fluorinated monoclinic ZrO2(-111), with 18.0 F per nm², ligand transfer F* + HCOOH → HCOO* + HF, which hands HCOO to a top Zr atom (originally bonded to 5 F and 3 O), 1.33 nm² cell by r2SCAN+rVV10 (remark: the starting site has a lower form; the surface is metastable, as it has a lower form) -> r(O-Zr) at the TS, bond formed 2.51 Å, r(H-F) at the TS, bond formed 1.09 Å, interatomic H-O distance in the activated complex (bond cleaved by the reaction) 1.26 Å, interatomic F-Zr distance in the activated complex (bond cleaved by the reaction) 2.16 Å, lower bound for the TS imaginary mode (magnitude) 184 cm⁻¹